the gas-phase reaction CuCp(C2Me2) → CuCp + butyne, C2Me2: 2-butyne, butyne: 2-butyne | a collision-limit estimate on r2SCAN-D4//PBE0-D3(BJ) (remark: not checked against measurements) | log10 k_∞ (s⁻¹), upper bound, 200 °C: -6.1 | log10 k_∞ (s⁻¹), upper bound, 300 °C: -2.1 | log10 k_∞ (s⁻¹), upper bound, 400 °C: 0.7
the gas-phase reaction SiMe3 → SiMe2 + Me | a collision-limit estimate on ωB97M-V//PBE0-D3(BJ) (remark: not checked against measurements) | log10 k_∞ (s⁻¹), upper bound, 200 °C: -10.0 | log10 k_∞ (s⁻¹), upper bound, 300 °C: -5.1 | log10 k_∞ (s⁻¹), upper bound, 400 °C: -1.6
the gas-phase reaction Co(C2H4)(CO)2(NO) → Co(C2H4)(CO)(NO) + CO | a collision-limit estimate on r2SCAN-D4//PBE0-D3(BJ) (remark: not checked against measurements; the functionals disagree widely; the program warned about an electronic state) | log10 k_∞ (s⁻¹), upper bound, 200 °C: 1.9 | log10 k_∞ (s⁻¹), upper bound, 300 °C: 4.7 | log10 k_∞ (s⁻¹), upper bound, 400 °C: 6.6
gas-phase reaction [InMe2(NEtMe)]2 → 2 InMe2(NEtMe) | a collision-limit estimate on CCSD(T)//PBE0-D3(BJ) (remark: not checked against measurements) | log10 k_∞ (s⁻¹), upper bound, 200 °C: -2.2 | log10 k_∞ (s⁻¹), upper bound, 300 °C: 1.8 | log10 k_∞ (s⁻¹), upper bound, 400 °C: 4.6